Relaxed structures from a DFT study of an adlayer of CuCp on Al/Cu-terminated η2-CuAl(001) (axes b < c < a)

They can include metastable forms and reference structures, such as a clean host or a free molecule. Learned potentials proposed many of the starting structures, and made any amorphous part.

A slab (Al60C20Cu59H20), relaxed in rev-vdW-DF2 with the first 80 atoms held:
159
Lattice="11.861 0 0 -5.7262 10.3872 0 0 0 32.5" pbc="T T F"
Al 3.222 1.439 6
Cu 5.719 1.651 6.026
Al -0.295 3.516 6
Cu 2.202 3.728 6.026
Al 8.048 5.594 6
Cu -1.315 5.806 6.026
Al 4.531 7.671 6
Cu 7.028 7.883 6.026
Al 1.013 9.749 6
Cu 3.511 9.961 6.026
Al 8.217 1.863 6.053
Al 4.699 3.94 6.053
Al 1.182 6.018 6.053
Al -2.335 8.095 6.053
Al 6.008 10.173 6.053
Cu 1.074 1.818 7.314
Cu 9.417 3.895 7.314
Cu 5.9 5.973 7.314
Cu 2.382 8.05 7.314
Cu -1.135 10.128 7.314
Cu 10.333 1.429 7.399
Cu 6.815 3.507 7.399
Cu 3.298 5.584 7.399
Cu -0.219 7.662 7.399
Cu -3.737 9.739 7.399
Al 5.745 1.694 8.638
Al 2.228 3.772 8.638
Al -1.29 5.849 8.638
Al 7.054 7.926 8.638
Al 3.536 10.004 8.638
Al 2.954 0.985 8.86
Al -0.563 3.063 8.86
Al 7.78 5.14 8.86
Al 4.263 7.217 8.86
Al 0.745 9.295 8.86
Al 0.163 0.276 9.083
Al 8.507 2.353 9.083
Al 4.989 4.431 9.083
Al 1.472 6.508 9.083
Al -2.046 8.586 9.083
Cu 7.436 0.541 10.321
Cu 3.919 2.618 10.321
Cu 0.401 4.696 10.321
Cu -3.116 6.773 10.321
Cu 5.227 8.851 10.321
Cu 4.834 0.152 10.406
Cu 1.317 2.229 10.406
Cu -2.201 4.307 10.406
Cu 6.143 6.384 10.406
Cu 2.625 8.462 10.406
Al 9.552 0.107 11.668
Cu 0.189 0.319 11.694
Al 2.686 0.531 11.72
Al 6.035 2.185 11.668
Cu 8.532 2.397 11.694
Al -0.832 2.608 11.72
Al 2.517 4.262 11.668
Cu 5.015 4.474 11.694
Al 7.512 4.686 11.72
Al -1 6.34 11.668
Cu 1.497 6.551 11.694
Al 3.995 6.763 11.72
Al -4.518 8.417 11.668
Cu -2.02 8.629 11.694
Al 0.477 8.841 11.72
Cu 7.404 0.486 12.982
Cu 3.886 2.564 12.982
Cu 0.369 4.641 12.982
Cu -3.148 6.718 12.982
Cu 5.195 8.796 12.982
Cu 4.802 0.097 13.067
Cu 1.284 2.175 13.067
Cu -2.233 4.252 13.067
Cu 6.111 6.33 13.067
Cu 2.593 8.407 13.067
Al 0.214 0.362 14.305
Al 8.557 2.44 14.305
Al 5.04 4.517 14.305
Al 1.523 6.595 14.305
Al -1.995 8.672 14.305
Al 5.786 1.775 14.504
Al 2.243 3.821 14.552
Al -1.277 5.878 14.569
Al 7.088 7.947 14.569
Al 3.565 10.04 14.555
Al 2.998 1.009 14.744
Al -0.544 3.106 14.73
Al 7.79 5.143 14.676
Al 4.274 7.26 14.745
Al 0.758 9.337 14.727
Cu 10.215 1.327 16.007
Cu -0.291 7.513 16.035
Cu 7.694 0.963 16.143
Cu 4.111 3.033 16.074
Cu 6.76 3.339 16.064
Cu 3.214 5.443 16.054
Cu -2.886 7.217 16.146
Cu 5.499 9.222 16.072
Cu -3.832 9.596 16.078
Cu 0.66 5.074 16.168
Cu 7.883 5.282 17.121
Al 5.508 1.245 17.233
Cu -0.546 3.21 17.243
Al 5.422 5.118 17.167
Al 1.916 7.181 17.182
Al -1.658 9.263 17.192
Cu 0.856 9.429 17.235
Al 0.542 0.925 17.275
Cu 3.017 1.129 17.271
Cu 4.38 7.345 17.27
Al -1.52 5.476 17.383
Al 3.313 9.639 17.371
Al 8.791 3.04 17.545
Al 1.941 3.387 17.536
Al 6.895 7.496 17.607
Cu 10.274 1.258 18.515
Cu 4.424 3.064 18.479
Cu -0.286 7.488 18.526
Cu 5.415 9.324 18.577
H 7.146 2.793 19.554
H -3.381 7.43 19.637
C 8.223 2.798 19.747
H 1.242 4.519 19.655
C 2.114 3.868 19.755
H 3.773 5.403 19.759
C 7.423 7.64 19.803
C 3.462 4.374 19.939
H -4.351 9.889 20.034
C 8.963 1.607 20.148
H 8.671 4.965 20.107
C -4.945 8.976 20.093
C 8.966 3.925 20.229
H 6.03 0.107 20.253
H 8.52 0.618 20.253
H 6.574 5.63 20.337
H 1.192 1.935 20.428
C 2.075 2.57 20.383
C 6.487 6.715 20.375
C -1.077 8.74 20.381
H 2.272 8.653 20.448
H -2.058 9.211 20.402
C 0.172 9.418 20.356
C -0.82 7.337 20.54
C 1.2 8.459 20.465
C 4.221 3.362 20.585
C 0.606 7.17 20.567
C 10.166 2.052 20.758
C 3.343 2.253 20.849
C -1.701 3.473 20.79
H 1.135 6.244 20.777
H -1.555 6.574 20.785
C 5.668 8.822 20.75
C 5.416 7.426 20.907
H 5.232 3.48 20.978
H 10.912 1.416 21.232
H -0.896 4.095 21.178
H 5.074 9.62 21.194
H 3.643 1.319 21.323
H 4.527 6.999 21.369

A slab (Al60C20Cu59H20), relaxed in rev-vdW-DF2 with the first 80 atoms held:
159
Lattice="11.861 0 0 -5.7262 10.3872 0 0 0 32.5" pbc="T T F"
Al 3.222 1.439 6
Cu 5.719 1.651 6.026
Al -0.295 3.516 6
Cu 2.202 3.728 6.026
Al 8.048 5.594 6
Cu -1.315 5.806 6.026
Al 4.531 7.671 6
Cu 7.028 7.883 6.026
Al 1.013 9.749 6
Cu 3.511 9.961 6.026
Al 8.217 1.863 6.053
Al 4.699 3.94 6.053
Al 1.182 6.018 6.053
Al -2.335 8.095 6.053
Al 6.008 10.173 6.053
Cu 1.074 1.818 7.314
Cu 9.417 3.895 7.314
Cu 5.9 5.973 7.314
Cu 2.382 8.05 7.314
Cu -1.135 10.128 7.314
Cu 10.333 1.429 7.399
Cu 6.815 3.507 7.399
Cu 3.298 5.584 7.399
Cu -0.219 7.662 7.399
Cu -3.737 9.739 7.399
Al 5.745 1.694 8.638
Al 2.228 3.772 8.638
Al -1.29 5.849 8.638
Al 7.054 7.926 8.638
Al 3.536 10.004 8.638
Al 2.954 0.985 8.86
Al -0.563 3.063 8.86
Al 7.78 5.14 8.86
Al 4.263 7.217 8.86
Al 0.745 9.295 8.86
Al 0.163 0.276 9.083
Al 8.507 2.353 9.083
Al 4.989 4.431 9.083
Al 1.472 6.508 9.083
Al -2.046 8.586 9.083
Cu 7.436 0.541 10.321
Cu 3.919 2.618 10.321
Cu 0.401 4.696 10.321
Cu -3.116 6.773 10.321
Cu 5.227 8.851 10.321
Cu 4.834 0.152 10.406
Cu 1.317 2.229 10.406
Cu -2.201 4.307 10.406
Cu 6.143 6.384 10.406
Cu 2.625 8.462 10.406
Al 9.552 0.107 11.668
Cu 0.189 0.319 11.694
Al 2.686 0.531 11.72
Al 6.035 2.185 11.668
Cu 8.532 2.397 11.694
Al -0.832 2.608 11.72
Al 2.517 4.262 11.668
Cu 5.015 4.474 11.694
Al 7.512 4.686 11.72
Al -1 6.34 11.668
Cu 1.497 6.551 11.694
Al 3.995 6.763 11.72
Al -4.518 8.417 11.668
Cu -2.02 8.629 11.694
Al 0.477 8.841 11.72
Cu 7.404 0.486 12.982
Cu 3.886 2.564 12.982
Cu 0.369 4.641 12.982
Cu -3.148 6.718 12.982
Cu 5.195 8.796 12.982
Cu 4.802 0.097 13.067
Cu 1.284 2.175 13.067
Cu -2.233 4.252 13.067
Cu 6.111 6.33 13.067
Cu 2.593 8.407 13.067
Al 0.214 0.362 14.305
Al 8.557 2.44 14.305
Al 5.04 4.517 14.305
Al 1.523 6.595 14.305
Al -1.995 8.672 14.305
Al 5.778 1.766 14.529
Al 2.271 3.835 14.523
Al 3.561 10.051 14.55
Al -1.279 5.884 14.557
Al 7.08 7.944 14.564
Al 2.979 1.032 14.747
Al -0.523 3.104 14.744
Al 7.799 5.147 14.684
Al 4.271 7.264 14.746
Al 0.76 9.342 14.738
Cu 10.209 1.337 16.014
Cu 6.77 3.35 16.046
Cu -0.298 7.51 16.036
Cu 4.151 3.039 16.132
Cu 3.217 5.449 16.053
Cu -2.907 7.203 16.13
Cu 5.485 9.209 16.068
Cu -3.838 9.592 16.056
Cu 7.685 0.98 16.173
Cu 0.635 5.091 16.151
Cu 7.851 5.282 17.153
Al 1.914 7.196 17.16
Al -1.654 9.266 17.155
Al 0.521 0.898 17.257
Cu 2.999 1.093 17.258
Al 5.5 1.293 17.304
Cu -0.538 3.221 17.28
Al 1.928 3.338 17.295
Al 5.384 5.044 17.252
Cu 4.385 7.314 17.287
Cu 0.833 9.453 17.25
Al 3.298 9.618 17.347
Al -1.546 5.487 17.376
Al 8.79 3.045 17.556
Al 6.893 7.501 17.605
Cu 10.271 1.238 18.501
Cu -0.299 7.532 18.538
Cu 5.384 9.299 18.57
Cu 4.081 2.898 18.668
H -3.312 7.921 19.53
H 7.21 2.639 19.574
C 8.284 2.662 19.775
C -4.376 7.947 19.773
H 8.7 4.832 20.14
H 3.263 5.272 20.132
C 6.782 9.172 20.137
H -4.635 10.167 20.122
C 9.042 1.483 20.179
H 2.408 7.596 20.195
H 8.624 0.482 20.275
H 1.475 3.229 20.324
C 9.001 3.797 20.275
C 3.494 4.226 20.319
H 0.725 5.476 20.334
H 7.019 5.818 20.279
C 1.324 7.64 20.306
C 2.556 3.152 20.425
C 0.44 6.524 20.367
C 6.754 6.867 20.365
C 0.55 8.825 20.422
H 0.93 9.844 20.401
C 4.8 3.686 20.538
C -0.891 7.025 20.53
H 5.724 4.252 20.61
C -0.815 8.455 20.553
C 3.277 1.961 20.714
H -1.782 6.432 20.713
H -1.65 9.134 20.71
C 10.229 1.945 20.807
C 4.657 2.281 20.775
C 5.609 8.788 20.839
H 2.846 0.973 20.855
C -1.667 3.363 20.852
H 5.465 1.594 21.019
C 5.601 7.371 20.963
H 10.993 1.319 21.266
H -0.887 4 21.265
H 4.89 9.463 21.301
H 4.818 6.784 21.441

A slab (Al60C20Cu59H20), relaxed in rev-vdW-DF2 with the first 80 atoms held:
159
Lattice="11.861 0 0 -5.7262 10.3872 0 0 0 32.5" pbc="T T F"
Al 3.222 1.439 6
Cu 5.719 1.651 6.026
Al -0.295 3.516 6
Cu 2.202 3.728 6.026
Al 8.048 5.594 6
Cu -1.315 5.806 6.026
Al 4.531 7.671 6
Cu 7.028 7.883 6.026
Al 1.013 9.749 6
Cu 3.511 9.961 6.026
Al 8.217 1.863 6.053
Al 4.699 3.94 6.053
Al 1.182 6.018 6.053
Al -2.335 8.095 6.053
Al 6.008 10.173 6.053
Cu 1.074 1.818 7.314
Cu 9.417 3.895 7.314
Cu 5.9 5.973 7.314
Cu 2.382 8.05 7.314
Cu -1.135 10.128 7.314
Cu 10.333 1.429 7.399
Cu 6.815 3.507 7.399
Cu 3.298 5.584 7.399
Cu -0.219 7.662 7.399
Cu -3.737 9.739 7.399
Al 5.745 1.694 8.638
Al 2.228 3.772 8.638
Al -1.29 5.849 8.638
Al 7.054 7.926 8.638
Al 3.536 10.004 8.638
Al 2.954 0.985 8.86
Al -0.563 3.063 8.86
Al 7.78 5.14 8.86
Al 4.263 7.217 8.86
Al 0.745 9.295 8.86
Al 0.163 0.276 9.083
Al 8.507 2.353 9.083
Al 4.989 4.431 9.083
Al 1.472 6.508 9.083
Al -2.046 8.586 9.083
Cu 7.436 0.541 10.321
Cu 3.919 2.618 10.321
Cu 0.401 4.696 10.321
Cu -3.116 6.773 10.321
Cu 5.227 8.851 10.321
Cu 4.834 0.152 10.406
Cu 1.317 2.229 10.406
Cu -2.201 4.307 10.406
Cu 6.143 6.384 10.406
Cu 2.625 8.462 10.406
Al 9.552 0.107 11.668
Cu 0.189 0.319 11.694
Al 2.686 0.531 11.72
Al 6.035 2.185 11.668
Cu 8.532 2.397 11.694
Al -0.832 2.608 11.72
Al 2.517 4.262 11.668
Cu 5.015 4.474 11.694
Al 7.512 4.686 11.72
Al -1 6.34 11.668
Cu 1.497 6.551 11.694
Al 3.995 6.763 11.72
Al -4.518 8.417 11.668
Cu -2.02 8.629 11.694
Al 0.477 8.841 11.72
Cu 7.404 0.486 12.982
Cu 3.886 2.564 12.982
Cu 0.369 4.641 12.982
Cu -3.148 6.718 12.982
Cu 5.195 8.796 12.982
Cu 4.802 0.097 13.067
Cu 1.284 2.175 13.067
Cu -2.233 4.252 13.067
Cu 6.111 6.33 13.067
Cu 2.593 8.407 13.067
Al 0.214 0.362 14.305
Al 8.557 2.44 14.305
Al 5.04 4.517 14.305
Al 1.523 6.595 14.305
Al -1.995 8.672 14.305
Al 5.792 1.767 14.511
Al 2.243 3.818 14.555
Al -1.273 5.871 14.567
Al 7.079 7.953 14.559
Al 3.562 10.047 14.574
Al 3.007 1.009 14.745
Al -0.549 3.092 14.725
Al 7.787 5.141 14.68
Al 4.274 7.264 14.748
Al 0.753 9.331 14.729
Cu -0.294 7.497 16.048
Cu 10.209 1.329 16.073
Cu 4.127 3.028 16.063
Cu 6.756 3.341 16.069
Cu 0.671 5.079 16.145
Cu 3.225 5.446 16.052
Cu -2.9 7.204 16.106
Cu 5.494 9.229 16.07
Cu -3.826 9.598 16.058
Cu 7.701 0.965 16.164
Cu 7.898 5.274 17.135
Al -1.646 9.266 17.14
Al 0.587 0.94 17.247
Cu -0.514 3.229 17.224
Al 5.43 5.13 17.166
Al 1.924 7.191 17.162
Cu 0.852 9.414 17.231
Cu 3.04 1.131 17.276
Al 5.525 1.239 17.251
Cu 4.38 7.36 17.28
Al -1.517 5.492 17.368
Al 3.307 9.667 17.426
Al 8.781 2.999 17.534
Al 1.976 3.408 17.522
Al 6.898 7.51 17.568
Cu 4.446 3.048 18.475
Cu 10.415 1.298 18.589
Cu -0.296 7.49 18.571
Cu 5.418 9.316 18.581
H -3.306 8.031 19.38
H 1.522 4.844 19.489
H 7.849 3.926 19.709
C 2.269 4.072 19.679
C -4.348 7.982 19.699
C 8.354 2.961 19.767
H 4.104 5.385 19.75
C 3.665 4.401 19.912
C 9.762 2.83 20.112
H -1.367 3.634 20.074
H 6.641 1.568 20.17
H 7.222 5.813 20.19
C 6.78 9.157 20.157
H 0.965 9.738 20.155
H -4.663 10.165 20.173
C 7.707 1.769 20.256
C 6.901 6.845 20.32
C 0.45 8.796 20.308
H 1.055 2.326 20.407
C 2.015 2.839 20.38
H 2.136 7.317 20.398
C 1.065 7.515 20.415
C -0.959 8.626 20.412
H -1.699 9.424 20.401
C 4.243 3.327 20.639
C 0.03 6.551 20.599
C -1.22 7.233 20.591
C 9.95 1.556 20.698
C 8.661 0.923 20.796
H 0.161 5.49 20.792
H -2.189 6.774 20.767
C 3.209 2.371 20.916
C 5.698 8.685 20.944
C 5.779 7.272 21.029
H 5.251 3.312 21.053
H 10.865 1.218 21.186
H 2.763 10.317 21.206
H 3.353 1.428 21.441
H 4.971 9.305 21.464
H 5.073 6.632 21.557

A slab (Al60C20Cu59H20), relaxed in rev-vdW-DF2 with the first 80 atoms held:
159
Lattice="11.861 0 0 -5.7262 10.3872 0 0 0 32.5" pbc="T T F"
Al 3.222 1.439 6
Cu 5.719 1.651 6.026
Al -0.295 3.516 6
Cu 2.202 3.728 6.026
Al 8.048 5.594 6
Cu -1.315 5.806 6.026
Al 4.531 7.671 6
Cu 7.028 7.883 6.026
Al 1.013 9.749 6
Cu 3.511 9.961 6.026
Al 8.217 1.863 6.053
Al 4.699 3.94 6.053
Al 1.182 6.018 6.053
Al -2.335 8.095 6.053
Al 6.008 10.173 6.053
Cu 1.074 1.818 7.314
Cu 9.417 3.895 7.314
Cu 5.9 5.973 7.314
Cu 2.382 8.05 7.314
Cu -1.135 10.128 7.314
Cu 10.333 1.429 7.399
Cu 6.815 3.507 7.399
Cu 3.298 5.584 7.399
Cu -0.219 7.662 7.399
Cu -3.737 9.739 7.399
Al 5.745 1.694 8.638
Al 2.228 3.772 8.638
Al -1.29 5.849 8.638
Al 7.054 7.926 8.638
Al 3.536 10.004 8.638
Al 2.954 0.985 8.86
Al -0.563 3.063 8.86
Al 7.78 5.14 8.86
Al 4.263 7.217 8.86
Al 0.745 9.295 8.86
Al 0.163 0.276 9.083
Al 8.507 2.353 9.083
Al 4.989 4.431 9.083
Al 1.472 6.508 9.083
Al -2.046 8.586 9.083
Cu 7.436 0.541 10.321
Cu 3.919 2.618 10.321
Cu 0.401 4.696 10.321
Cu -3.116 6.773 10.321
Cu 5.227 8.851 10.321
Cu 4.834 0.152 10.406
Cu 1.317 2.229 10.406
Cu -2.201 4.307 10.406
Cu 6.143 6.384 10.406
Cu 2.625 8.462 10.406
Al 9.552 0.107 11.668
Cu 0.189 0.319 11.694
Al 2.686 0.531 11.72
Al 6.035 2.185 11.668
Cu 8.532 2.397 11.694
Al -0.832 2.608 11.72
Al 2.517 4.262 11.668
Cu 5.015 4.474 11.694
Al 7.512 4.686 11.72
Al -1 6.34 11.668
Cu 1.497 6.551 11.694
Al 3.995 6.763 11.72
Al -4.518 8.417 11.668
Cu -2.02 8.629 11.694
Al 0.477 8.841 11.72
Cu 7.404 0.486 12.982
Cu 3.886 2.564 12.982
Cu 0.369 4.641 12.982
Cu -3.148 6.718 12.982
Cu 5.195 8.796 12.982
Cu 4.802 0.097 13.067
Cu 1.284 2.175 13.067
Cu -2.233 4.252 13.067
Cu 6.111 6.33 13.067
Cu 2.593 8.407 13.067
Al 0.214 0.362 14.305
Al 8.557 2.44 14.305
Al 5.04 4.517 14.305
Al 1.523 6.595 14.305
Al -1.995 8.672 14.305
Al 5.786 1.775 14.504
Al 2.243 3.821 14.551
Al -1.278 5.878 14.569
Al 7.087 7.947 14.569
Al 3.565 10.04 14.555
Al 2.998 1.009 14.744
Al -0.544 3.106 14.73
Al 7.79 5.143 14.677
Al 4.274 7.26 14.744
Al 0.758 9.336 14.727
Cu 10.214 1.327 16.006
Cu -0.293 7.513 16.037
Cu 7.693 0.962 16.143
Cu 4.111 3.032 16.073
Cu 6.759 3.339 16.064
Cu 3.213 5.443 16.054
Cu -2.888 7.217 16.146
Cu 5.498 9.222 16.073
Cu -3.833 9.596 16.078
Cu 0.658 5.073 16.167
Cu 7.882 5.282 17.122
Al 5.506 1.244 17.232
Cu -0.547 3.21 17.243
Al 5.421 5.117 17.167
Al 1.915 7.18 17.181
Al -1.66 9.263 17.192
Cu 0.854 9.428 17.235
Al 0.541 0.925 17.275
Cu 3.016 1.129 17.271
Cu 4.379 7.344 17.269
Al -1.52 5.477 17.384
Al 3.311 9.638 17.369
Al 8.79 3.041 17.544
Al 1.94 3.388 17.534
Al 6.893 7.496 17.606
Cu 10.271 1.257 18.513
Cu 4.422 3.062 18.479
Cu -0.285 7.487 18.53
Cu 5.41 9.323 18.578
H 7.144 2.78 19.55
H 1.249 4.536 19.645
H -3.388 7.44 19.636
C 8.22 2.789 19.746
C 2.116 3.879 19.75
H 3.784 5.403 19.756
C 7.415 7.647 19.803
C 3.467 4.377 19.936
H -4.365 9.896 20.04
C 8.964 1.601 20.149
H 8.661 4.958 20.104
C 6.905 8.981 20.097
H 6.034 0.102 20.242
C 8.959 3.919 20.229
H 8.524 0.61 20.254
H 6.572 5.634 20.334
C 0.164 9.415 20.35
H 1.18 1.953 20.426
C 2.067 2.583 20.382
C 6.483 6.718 20.375
C -1.093 8.751 20.375
H -2.068 9.232 20.388
C -0.851 7.347 20.541
C 1.182 8.446 20.466
H 2.255 8.628 20.451
C 4.218 3.361 20.587
C 0.572 7.163 20.575
C 10.163 2.05 20.761
C -1.708 3.471 20.792
H 1.09 6.233 20.792
H -1.595 6.591 20.782
C 5.658 8.822 20.755
C 3.332 2.258 20.851
C 5.41 7.425 20.91
H 5.229 3.473 20.98
H 10.911 1.417 21.236
H -0.905 4.096 21.181
H 5.062 9.617 21.199
H 3.624 1.323 21.327
H 4.523 6.995 21.372

A slab (Al60C25Cu60H25), relaxed in rev-vdW-DF2 with the first 80 atoms held:
170
Lattice="11.861 0 0 -5.7262 10.3872 0 0 0 32.5" pbc="T T F"
Al 3.222 1.439 6
Cu 5.719 1.651 6.026
Al -0.295 3.516 6
Cu 2.202 3.728 6.026
Al 8.048 5.594 6
Cu -1.315 5.806 6.026
Al 4.531 7.671 6
Cu 7.028 7.883 6.026
Al 1.013 9.749 6
Cu 3.511 9.961 6.026
Al 8.217 1.863 6.053
Al 4.699 3.94 6.053
Al 1.182 6.018 6.053
Al -2.335 8.095 6.053
Al 6.008 10.173 6.053
Cu 1.074 1.818 7.314
Cu 9.417 3.895 7.314
Cu 5.9 5.973 7.314
Cu 2.382 8.05 7.314
Cu -1.135 10.128 7.314
Cu 10.333 1.429 7.399
Cu 6.815 3.507 7.399
Cu 3.298 5.584 7.399
Cu -0.219 7.662 7.399
Cu -3.737 9.739 7.399
Al 5.745 1.694 8.638
Al 2.228 3.772 8.638
Al -1.29 5.849 8.638
Al 7.054 7.926 8.638
Al 3.536 10.004 8.638
Al 2.954 0.985 8.86
Al -0.563 3.063 8.86
Al 7.78 5.14 8.86
Al 4.263 7.217 8.86
Al 0.745 9.295 8.86
Al 0.163 0.276 9.083
Al 8.507 2.353 9.083
Al 4.989 4.431 9.083
Al 1.472 6.508 9.083
Al -2.046 8.586 9.083
Cu 7.436 0.541 10.321
Cu 3.919 2.618 10.321
Cu 0.401 4.696 10.321
Cu -3.116 6.773 10.321
Cu 5.227 8.851 10.321
Cu 4.834 0.152 10.406
Cu 1.317 2.229 10.406
Cu -2.201 4.307 10.406
Cu 6.143 6.384 10.406
Cu 2.625 8.462 10.406
Al 9.552 0.107 11.668
Cu 0.189 0.319 11.694
Al 2.686 0.531 11.72
Al 6.035 2.185 11.668
Cu 8.532 2.397 11.694
Al -0.832 2.608 11.72
Al 2.517 4.262 11.668
Cu 5.015 4.474 11.694
Al 7.512 4.686 11.72
Al -1 6.34 11.668
Cu 1.497 6.551 11.694
Al 3.995 6.763 11.72
Al -4.518 8.417 11.668
Cu -2.02 8.629 11.694
Al 0.477 8.841 11.72
Cu 7.404 0.486 12.982
Cu 3.886 2.564 12.982
Cu 0.369 4.641 12.982
Cu -3.148 6.718 12.982
Cu 5.195 8.796 12.982
Cu 4.802 0.097 13.067
Cu 1.284 2.175 13.067
Cu -2.233 4.252 13.067
Cu 6.111 6.33 13.067
Cu 2.593 8.407 13.067
Al 0.214 0.362 14.305
Al 8.557 2.44 14.305
Al 5.04 4.517 14.305
Al 1.523 6.595 14.305
Al -1.995 8.672 14.305
Al 5.781 1.758 14.521
Al 2.233 3.824 14.566
Al -1.26 5.867 14.561
Al 7.093 7.957 14.556
Al 3.562 10.039 14.563
Al 2.997 1.016 14.731
Al -0.547 3.109 14.741
Al 7.782 5.133 14.656
Al 0.765 9.335 14.718
Al 4.266 7.273 14.779
Cu 10.209 1.319 16.031
Cu 3.193 5.46 16.039
Cu -0.269 7.513 15.977
Cu -3.827 9.611 16.035
Cu 7.687 0.949 16.145
Cu 4.112 3.041 16.08
Cu 6.752 3.327 16.061
Cu -2.859 7.203 16.111
Cu 5.488 9.229 16.086
Cu 0.658 5.094 16.23
Cu 7.865 5.271 17.074
Cu -0.53 3.187 17.247
Al 5.397 5.114 17.16
Al -1.677 9.29 17.19
Cu 0.833 9.402 17.237
Al 0.552 0.888 17.305
Cu 3.012 1.152 17.252
Al 5.528 1.242 17.281
Al 1.879 7.125 17.342
Cu 4.354 7.336 17.317
Al -1.55 5.434 17.393
Al 3.291 9.656 17.415
Al 6.883 7.518 17.5
Al 8.785 3.033 17.558
Al 1.948 3.408 17.587
Cu -0.526 7.469 18.402
Cu 10.305 1.245 18.531
Cu 4.419 3.056 18.493
Cu 5.367 9.269 18.654
H -3.126 7.672 19.24
Cu 3.204 8.114 19.416
C -4.192 7.737 19.481
H 7.189 3.182 19.603
C 8.255 2.982 19.741
H 1.345 4.667 19.692
C 2.174 3.954 19.757
H 3.901 5.413 19.775
H -4.293 9.957 19.847
C 3.553 4.393 19.936
C -4.794 8.993 19.925
H 8.181 0.741 20.008
C 8.77 1.655 20.031
H 7.181 5.626 20.088
H -2.732 5.001 20.237
C 6.97 6.689 20.18
H 0.304 7.928 20.222
H -1.14 10.162 20.153
C 9.21 3.917 20.265
C -0.788 7.931 20.342
C 2.067 2.678 20.433
H 1.156 2.086 20.499
C 10.044 1.814 20.639
C 4.251 3.363 20.615
C -1.413 9.219 20.627
H 1.445 9.385 20.733
C -1.561 3.215 20.765
H 1.564 6.642 20.768
C 5.997 8.666 20.788
C 3.315 2.311 20.912
C 5.954 7.242 20.935
H 5.266 3.437 21.007
H 10.625 1.017 21.101
H -0.656 3.651 21.184
C 2.267 7.327 21.236
C 2.227 8.781 21.197
C -1.352 6.989 21.285
H 3.564 1.385 21.423
H -1.025 5.959 21.409
H 5.4 9.358 21.378
H 5.242 6.706 21.553
C -2.329 9.027 21.643
C -2.299 7.647 22.043
H -2.971 9.784 22.093
C 3.064 6.961 22.349
C 3.007 9.243 22.294
H 3.154 10.289 22.56
H 3.277 5.937 22.655
H -2.911 7.209 22.829
C 3.502 8.132 22.994
H 4.138 8.169 23.877
